Computed values

compound; symmetry; method; E_form [eV per atom]
SrCa2SnS4; P2/m; PBEsol; -1.7